In2Si2TeS5 (Cm) | rVV10 | formation energy per atom -0.59 eV/atom
Ba4MgIn (P4/mmm) | HISS (remark: without LO-TO splitting) | highest optical phonon frequency at Γ 163 1/cm
MgAg3 (I4/mmm) | DFT-r2SCAN | electrical resistivity at 300 K 2.9 μΩ·cm
TiGeO4 (C2221) | B3LYP | computed VBM–CBM gap 6.10 eV